Computed values

Within r²SCAN, a nearest-neighbor Li_Ga–B_Ga pair in wurtzite gallium mononitride (P6_3mc, #186) (charge -2, C1 symmetry, atom: the defect's B, with 4 N as neighbours) (remark: further local modes may be missing) is found to have an on-site IFC along the stiffest principal axis (rest of the lattice fixed) of 21.0 eV/Å², a self-force constant along the middle principal axis with the rest of the lattice frozen of 13.7 eV/Å² and a minimum principal value of the onsite force-constant tensor Φii (all other atoms clamped) of 12.7 eV/Å².
Within LDA, a vertically stacked bilayer of HfSSe over HfS2 (HfSSe ordered S-Hf-Se from below) at the midway point between AbC AcB and AbC BaC stacking (sites lettered from the bottom, anions in capitals, strained to a common lattice) (remark: not checked against measurements) is found to have a ΔE vs. AbC AcB stacking of 9.31 meV per unit cell, a distance from the top atomic plane of the lower layer to the bottom atomic plane of the upper layer of 2.978 Å and a potential step (top vacuum minus bottom vacuum) of -25.8 mV.